Calculated properties

(110)-oriented FePt₄Pd surface (space group P4/mmm), slab thickness = 7.7 Å by DFT-r2SCAN → near-Fermi-level density of states (DOS, window half-width ≈ 0.2 eV) 0.980 states/eV per atom, spin polarization ratio near the Fermi energy -19.11 %, maximum site-projected spin moment 3.436 μ_B